Simulation summary

Sc3O [P63/mcm] by SevenNet-0 (machine-learned potential) → enthalpy of formation -1.54 eV atom⁻¹
SnGeSeTe [R3m] by PET-OMAD-S (machine-learned potential) (remark: doubtful: it includes the strain energy of another functional's geometry) → enthalpy of formation -0.24 eV atom⁻¹
PtPd4Zn5 [P4/mmm] by LDA (remark: doubtful: it includes the strain energy of another functional's geometry) → enthalpy of formation -0.55 eV atom⁻¹
InB2N2As [Fmm2] by rev-vdW-DF2 → enthalpy of formation -0.22 eV atom⁻¹